the second transition state in the aqueous cleavage of the Si-H bond of Si(SiH3)3-H (a cluster model of silicon) by water (4 further explicit waters, in pure water, associative path; at this point: Si-H breaks and 2 H transfers) was studied in B3LYP-D4/C-PCM, where its Si(central)–H(leaving) bond length equals 1.734 Å and its magnitude of the imaginary vibrational frequency equals 592 cm^-1.